Computed values

a Ga dangling bond (backed by two As and one O) near the interface of Al2O3 on cation-terminated In0.5Ga0.5As(001) (0.5 Å into the In0.5Ga0.5As from interface 2, the lower cation-terminated (001) face of In0.5Ga0.5As against Al2O3, total charge 0, reaction: Ga• + H2O → Ga-OH + H) was studied in RPBE (remark: one path at one site in one model; the released atom ends up bonded, not free; the products have a lower arrangement; not checked against measurements), where its energy of the final state relative to the neutral dangling bond alone and H2O in the gas equals 1.09 eV.
a dangling bond of O3≡Si• type near the SiO2/Si0.5Ge0.5(001) interface (Si0.5Ge0.5 strained to Si) (3.6 Å into the amorphous SiO2 from interface 2, total charge 0, reaction: Si• + H2O → Si-OH + H) was studied in HISS (remark: one path at one site in one model; an end point may not be fully relaxed; the path dips below its end; not checked against measurements), where its energy of the final state relative to the neutral dangling bond alone and H2O in the gas equals -0.61 eV.